Within HSE, an O-site vacancy (v$_\text{O}$) in orthorhombic bismuth vanadate (on the 8d position, fractional coordinates 0.15, 0.31, 0.04) (remark: further charges may be stable) is found to have a (2+/+) charge transition level above the VBM of 2.65 eV and a (2+/+) charge transition level below the CBM of 1.08 eV.

Si vacancy in Rb2Li2SiO4 (P-1) was studied in HSE (remark: further charges may be stable), where its (2+/+) charge transition level above the VBM equals 0.83 eV, its (2+/+) charge transition level below the CBM equals 4.90 eV, its (+/0) charge transition level above the VBM equals 1.64 eV, its (+/0) charge transition level below the CBM equals 4.09 eV, its (0/−) charge transition level above the VBM equals 2.74 eV and its (0/−) charge transition level below the CBM equals 2.99 eV.